Simulation summary

* O/Au(111): the mean of r2SCAN and BEEF-vdW O adsorption energy at 1/4 ML -0.05 eV, change in work function at 1/4 ML 0.66 eV, upright O vibration at 1/4 ML 366 cm⁻¹, energy of swapping the top two layers under oxygen 0.00 eV/atom
* atomic oxygen on an Al monolayer on Ir/Al(111): HSE06 (VASP, free layers: 2, k points: 12, layers: 4) O adsorption energy at 1/4 ML -4.63 eV, change in work function at 1/4 ML 0.10 eV
* O* on strained Fe(110) (ε = +2%): r2SCAN (VASP, four layers) O adsorption energy at 1/4 ML -3.70 eV, O adsorption energy from 1/4 to 1/2 ML -2.51 eV
* oxygen adsorbed on a single atomic layer of gold on silver (111) subjected to -2% strain: the mean of r2SCAN and BEEF-vdW O adsorption energy at 1/4 ML 0.35 eV, change in work function at 1/4 ML 0.88 eV, energy of swapping the top two layers under oxygen -0.16 eV/atom
* oxygen chemisorbed on a one-atom-thick scandium overlayer on the (0001) face of hafnium: BEEF-vdW (VASP, free layers: 3, k points: 12, layers: 7) O adsorption energy at 1/4 ML -5.86 eV
* O* on strained Pd(111) (ε = +10%): the mean of r2SCAN and BEEF-vdW O adsorption energy at 1/4 ML -1.46 eV, O adsorption energy from 1/4 to 1/2 ML -1.03 eV, O adsorption energy from 1/2 to 1 ML -0.22 eV, change in work function at 1/4 ML 0.57 eV, upright O vibration at 1/4 ML 304 cm⁻¹, energy of swapping the top two layers under oxygen 0.00 eV/atom
* oxygen adsorbed on a single atomic layer of iridium on palladium (111) subjected to -4% strain: the mean of r2SCAN and BEEF-vdW O adsorption energy at 1/4 ML -1.96 eV, change in work function at 1/4 ML 0.26 eV, energy of swapping the top two layers under oxygen 0.21 eV/atom
* oxygen on a monolayer of Rh on Os on Pt(111) at +2% strain: r2SCAN (VASP, four layers) O adsorption energy at 1/4 ML -2.10 eV, O adsorption energy from 1/4 to 1/2 ML -1.70 eV
* oxygen on a monolayer of Ir on Ru on Ir(111) at +2% strain: r2SCAN (VASP, spin orbit: False) O adsorption energy at 1/4 ML -1.41 eV, upright O vibration at 1/4 ML 462 cm⁻¹
* oxygen on a monolayer of Al on Rh on Al(111) at +2% strain: r2SCAN (VASP, free layers: 2, k points: 12, layers: 4) O adsorption energy at 1/4 ML -4.54 eV, change in work function at 1/4 ML 0.27 eV
* oxygen on a monolayer of Tc on Ag(111): the mean of r2SCAN and BEEF-vdW O adsorption energy at 1/4 ML -4.54 eV, O adsorption energy from 1/4 to 1/2 ML -3.90 eV, energy of swapping the top two layers under oxygen 1.3 eV/atom
* oxygen adsorbed on a single atomic layer of nickel on copper (111) subjected to -1% strain: BEEF-vdW (Quantum ESPRESSO, free layers: 2, k points: 12, layers: 4, smearing ev: 0.1) O adsorption energy at 1/4 ML -2.44 eV
* oxygen adsorbed on a single atomic layer of platinum on palladium (111) subjected to +5% strain: BEEF-vdW (VASP, free layers: 3, k points: 12, layers: 6) O adsorption energy at 1/4 ML -1.40 eV, change in work function at 1/4 ML 0.11 eV
* O adsorbed on monolayer Ir on Pt/Os(0001): HSE06 (our DFT code, free layers: 2, layers: 4) O adsorption energy at 1/4 ML -2.33 eV, change in work function at 1/4 ML 0.20 eV
* oxygen on a monolayer of Re on W(110) at -3% strain: BEEF-vdW (VASP, free layers: 3, k points: 12, layers: 6) O adsorption energy at 1/4 ML -3.12 eV, O adsorption energy from 1/4 to 1/2 ML -2.93 eV
* O* on strained Zn(0001) (ε = +2%): r2SCAN (our DFT code, four layers) O adsorption energy at 1/4 ML -2.10 eV, O adsorption energy from 1/4 to 1/2 ML -1.75 eV
* O* on strained Pt(111) (ε = +2.4%): r2SCAN (VASP, free layers: 3, k points: 12, layers: 6) O adsorption energy at 1/4 ML -1.45 eV
* O* on strained Ag(111) (ε = -4%): BEEF-vdW (Quantum ESPRESSO, free layers: 2, k points: 12, layers: 4) O adsorption energy at 1/4 ML -0.09 eV, change in work function at 1/4 ML 1.71 eV
* atomic oxygen on a Fe monolayer on Co/Fe(110): the mean of r2SCAN and BEEF-vdW O adsorption energy at 1/4 ML -3.31 eV, change in work function at 1/4 ML 0.41 eV, energy of swapping the top two layers under oxygen 0.24 eV/atom
* oxygen on a monolayer of Pd on Ru(0001) at +3% strain: HSE06 (our DFT code, free layers: 2, k points: 12, layers: 4) O adsorption energy at 1/4 ML -0.46 eV, change in work function at 1/4 ML 1.1 eV
* O adsorbed on monolayer Al on Ag/Au(111): RPA (VASP, free layers: 2, k points: 12, layers: 4) O adsorption energy at 1/4 ML -4.44 eV
* O/Re(1 ML)/Rh/Re(0001) system subjected to -1% strain: r2SCAN (our DFT code, free layers: 2, layers: 4) O adsorption energy at 1/4 ML -3.73 eV, upright O vibration at 1/4 ML 531 cm⁻¹
* atomic oxygen on a Ti monolayer on Cr/Ti(0001): the mean of r2SCAN and BEEF-vdW (remark: a layer is far from its own lattice; unreliable for Cr and the heavier lanthanides) O adsorption energy at 1/4 ML -5.89 eV, energy of swapping the top two layers under oxygen 0.62 eV/atom
* oxygen on a monolayer of Rh on Os(0001) at +1.6% strain: the mean of r2SCAN and BEEF-vdW O adsorption energy at 1/4 ML -1.86 eV, O adsorption energy from 1/4 to 1/2 ML -1.38 eV, O adsorption energy from 1/2 to 1 ML -1.02 eV, change in work function at 1/4 ML 0.92 eV, upright O vibration at 1/4 ML 498 cm⁻¹, energy of swapping the top two layers under oxygen 0.13 eV/atom
* oxygen on Al(111) at -3% strain: HSE06 (VASP, free layers: 2, k points: 12, layers: 4) O adsorption energy at 1/4 ML -4.35 eV, O adsorption energy from 1/4 to 1/2 ML -4.40 eV, change in work function at 1/4 ML 0.01 eV